When hexagonal Al3Ge2La3Rh [P-62m] is calculated with PET-OMat-S (machine-learned potential), the formation energy is -0.79 eV per atom.